DFT results

With r2SCAN+rVV10, we obtain for a wurtzite-type ZnO(0001) capacitor with Hf-terminated HfN(111) electrodes at zero bias (8 cation layers thick, rock-salt HfN strained to match the film, single domain) (remark: not checked against measurements; an interface reacted; sensitive to the k-mesh; a band edge is near the Fermi level in r2SCAN+rVV10, so carriers may spill into the film) a normal component of the electric field within the film (negative if directed against the polarisation) of -0.9 MV/cm.